Simulation summary

adsorbed N2H4 on unpassivated Si(100) with a p(2×2) buckled-dimer reconstruction, coverage 0.85 per nm², reacted: split into 2 × NH2 (on Si), 1 N-N bond opened
functional: ωB97M-V//r²SCAN+rVV10
remark: the same calculation in r2SCAN+rVV10 missed its lab check; other products may be lower
reactive adsorption energy from the gas (negative if exothermic): -4.73 eV

HfCp(NMe2)3 adsorbed on W(110), with half a layer of O in threefold hollows (2×1), coverage 0.88 per nm², reacted: split into HfC9H17N2 (on O and W) and C2H6N (on W), 1 Hf-N bond opened
functional: rev-vdW-DF2
remark: not checked against measurements; other products may be lower
reactive adsorption energy from the gas (negative if exothermic): -2.05 eV

SiMe3(NHSiMe3) adsorbed on bare Ru(0001), coverage 0.99 per nm², reacted: split into Si2C5H16N (on Ru) and CH3 (on Ru), 1 Si-C bond opened
functional: vdW-DF2
remark: the same calculation in r2SCAN+rVV10 missed its lab check; other products may be lower
reactive adsorption energy from the gas (negative if exothermic): -0.21 eV

HF/TaC(100), clean surface, coverage 0.78 per nm², reacted: split into F (on Ta) and H (on Ta), 1 F-H bond opened
functional: RPBE
remark: the same calculation in r2SCAN+rVV10 missed its lab check; other products may be lower
reactive adsorption energy from the gas (negative if exothermic): -1.29 eV

CH3 adsorbed on α-cristobalite SiO2(101) with 2.4 OSiMe3 and 2.4 OH per nm², coverage 0.61 per nm², reacted: CH4 (with H from the surface, unbound)
functional: rev-vdW-DF2//r²SCAN+rVV10
remark: not checked against measurements; one of several forms of this termination; other products may be lower
reactive adsorption energy from the gas (negative if exothermic): -0.41 eV

ZrCp(NMe2)3 adsorbed on amorphous InGaZnO4 with 6.9 OH per nm², coverage 0.86 per nm², reacted: ZrC11H24N3 (with H from the surface, on Ga and O)
functional: HSE06-D3//r²SCAN+rVV10
remark: not checked against measurements; one small patch, and a learned potential made the glass; the surface is metastable, as it has a lower form; other products may be lower
reactive adsorption energy from the gas (negative if exothermic): -2.42 eV

Mo(NMe2)4 adsorbed on TiN(111), with a full layer of O in the places of the next N, and H on one O in three, coverage 1.08 per nm², reacted: MoC8H27N4 (with H3 from the surface, on O)
functional: rev-vdW-DF2
remark: not checked against measurements; an idealized termination; other products may be lower
reactive adsorption energy from the gas (negative if exothermic): -1.86 eV

GaMe3 adsorbed on hydroxylated wurtzite ZnO(0001), with 5.6 bridging OH per nm², coverage 0.92 per nm², reacted: split into GaC2H6 (on O) and CH3 (on Zn), 1 Ga-C bond opened
functional: HSE06-D3//r²SCAN+rVV10
remark: not checked against measurements; the slab has an unscreened polarization field; other products may be lower
reactive adsorption energy from the gas (negative if exothermic): -2.27 eV

Co2(CO)8 on an initially clean (111) surface of CoSi2, topmost layers Si-Co-Si, coverage 0.91 per nm², reacted: split into 2 × CoC4O4 (on Co and Si), 1 Co-Co bond opened
functional: rev-vdW-DF2
remark: not checked against measurements; other products may be lower
reactive adsorption energy from the gas (negative if exothermic): -2.60 eV

MoOCl4/NiAl(110), clean surface, coverage 1.08 per nm², reacted: split into MoOCl3 (on Al and Ni) and Cl (on Al and Ni), 1 Mo-Cl bond opened
functional: r²SCAN+rVV10
remark: this method missed its lab check; other products may be lower
reactive adsorption energy from the gas (negative if exothermic): -3.50 eV

ZrCp(NMe2)3 adsorbed on hydroxylated anatase TiO2(001), with 4.7 terminal OH per nm², coverage 0.78 per nm², reacted: ZrC11H24N3 (with H from the surface, on O)
functional: rev-vdW-DF2//r²SCAN+rVV10
remark: not checked against measurements; the real surface's reconstruction is left out; other products may be lower
reactive adsorption energy from the gas (negative if exothermic): -1.90 eV

AlCl3 adsorbed on the clean m-ZrO2(-111) surface, coverage 0.75 per nm², reacted: split into AlCl2 (on O and Zr) and Cl (on Zr), 1 Al-Cl bond opened
functional: ωB97M-V//r²SCAN+rVV10
remark: not checked against measurements; counts from the monomer, though the vapour can be largely dimers; other products may be lower
reactive adsorption energy from the gas (negative if exothermic): -3.70 eV

SiH4/Mo(110), clean surface, coverage 0.89 per nm², reacted: split into SiH (on Mo) and 3 × H (on Mo), 3 Si-H bonds opened
functional: vdW-DF2
remark: the same calculation in r2SCAN+rVV10 missed its lab check; other products may be lower
reactive adsorption energy from the gas (negative if exothermic): -2.02 eV

HfCl4 on pristine cubic (bixbyite) Y2O3(111), coverage 0.52 per nm², reacted: split into HfCl3 (on O and Y) and Cl (on Y), 1 Hf-Cl bond opened
functional: ωB97M-V//r²SCAN+rVV10
remark: not checked against measurements; other products may be lower
reactive adsorption energy from the gas (negative if exothermic): -5.67 eV

RuO4 adsorbed on a bare NiSi(010) slab, Pnma convention with the shortest lattice constant along b, coverage 0.89 per nm², reacted: split into RuO3 (on Ni and Si) and O (on Si), 1 Ru-O bond opened
functional: r²SCAN+rVV10
remark: not checked against measurements; the thin slab distorts; the surface is metastable, as it has a lower form; other products may be lower
reactive adsorption energy from the gas (negative if exothermic): -8.22 eV

SiH(NMe2)3 adsorbed on Ir(111), with a quarter layer of O in fcc hollows (2×2), coverage 0.98 per nm², reacted: its Si on 1 O, 1 of its N on 1 Ir, rearranged, and in the adsorbate 1 Si-H bond opened and 1 N-H bond formed, and in the surface 3 Ir-O bonds opened and 1 Ir-O bond formed
functional: vdW-DF2
remark: not checked against measurements; other products may be lower
reactive adsorption energy from the gas (negative if exothermic): -2.66 eV

AlMe3 adsorbed on fluorinated monoclinic HfO2(-111), with 18.3 F per nm², coverage 0.76 per nm², reacted: split into AlCH3 (on F) and C2H6 (unbound), 2 Al-C bonds opened and 1 C-C bond formed
functional: RPBE-D3//r²SCAN+rVV10
remark: not checked against measurements; counts from the monomer, though the vapour can be largely dimers; the surface is metastable, as it has a lower form; other products may be lower
reactive adsorption energy from the gas (negative if exothermic): -1.27 eV

OH adsorbed on hydroxylated rutile SnO2(110), with 4.7 terminal OH and 4.7 bridging OH per nm², coverage 0.78 per nm², reacted: OH2 (with H from the surface, unbound)
functional: rev-vdW-DF2//r²SCAN+rVV10
remark: not checked against measurements; depends on the slab's thickness; other products may be lower
reactive adsorption energy from the gas (negative if exothermic): -0.82 eV

SiMe4 adsorbed on bare AlN(10-10), coverage 1.08 per nm², reacted: split into SiC3H9 (on Al and N) and CH3 (on Al), 1 Si-C bond opened
functional: HSE06-D3//r²SCAN+rVV10
remark: not checked against measurements; other products may be lower
reactive adsorption energy from the gas (negative if exothermic): -2.55 eV

acetic acid (CH3COOH) on pristine RuO2(110), coverage 0.85 per nm², reacted: split into C2H3O2 (on Ru) and H (on O), 1 O-H bond opened
functional: r²SCAN+rVV10
remark: this method missed its lab check; the slab's magnetism is unchecked; the slab's magnetism is probably much exaggerated; other products may be lower
reactive adsorption energy from the gas (negative if exothermic): -2.93 eV

GaCl3 on (2×1) Si0.5Ge0.5(100) with the dimer dangling bonds saturated by hydrogen, one H per dimer atom, coverage 0.82 per nm², reacted: its Ga on 1 Ge, 1 of its Cl on 1 Si, inserted into a surface bond, and in the surface 1 Ge-Si bond opened
functional: r²SCAN+rVV10
remark: not checked against measurements; one random arrangement of the alloy; counts from the monomer, though the vapour can be largely dimers; other products may be lower
reactive adsorption energy from the gas (negative if exothermic): -0.92 eV

NF3 on clean β-Ga2O3(010), coverage 0.73 per nm², reacted: split into NO (with O from the surface, unbound) and 3 × F (on Ga), 3 F-N bonds opened
functional: ωB97M-V//r²SCAN+rVV10
remark: not checked against measurements; the surface is metastable, as it has a lower form; other products may be lower
reactive adsorption energy from the gas (negative if exothermic): -7.47 eV

SiH4/Ta(110), clean surface, coverage 0.81 per nm², reacted: split into SiH (on Ta) and 3 × H (on Ta), 3 Si-H bonds opened
functional: vdW-DF2
remark: the same calculation in r2SCAN+rVV10 missed its lab check
reactive adsorption energy from the gas (negative if exothermic): -2.77 eV

HF/IrO2(110), clean surface, coverage 0.83 per nm², reacted: split into F (on Ir) and H (on O), 1 F-H bond opened
functional: RPBE
remark: the same calculation in r2SCAN+rVV10 missed its lab check; the thin slab distorts
reactive adsorption energy from the gas (negative if exothermic): -1.65 eV